Formula; Space group; System; Method; Tensile surface stress averaged over directions [N/m]
YGa2; P6/mmm; (10-10) surface plane, top layer Ga, then Y; r2SCAN meta-GGA; 2.9
Ba(OH)2·H2O; Pmc21; (110) surface, ending in O (out of OH) over H (out of OH) and BaH; r2SCAN+rVV10; 0.6
MnNi4Ga3; R-3m; (0001) surface plane, top layer a half layer of Ga, then Ni; r2SCAN meta-GGA; 1.8
ZnPtAsO6; P-31c; (10-12) surface plane, top layer 2 O, then O; r2SCAN meta-GGA; 1.7
Rb3Cu2Cl7; Ccce; (001) surface, ending in 2 Cl over Rb3Cu2Cl3; r2SCAN+rVV10; 0.2
Fe3Ir8; C2/m; (113) surface plane, top layer Fe3Ir8, then Fe3Ir8; r2SCAN meta-GGA; 3.6
titania-II; -; (110) surface plane, top layer O, then Ti; r2SCAN meta-GGA; 2.3
Ca2NiRuO6; C2/m; (31-1) surface, ending in half a plane of O over half a plane of O and O; r2SCAN meta-GGA; -0.6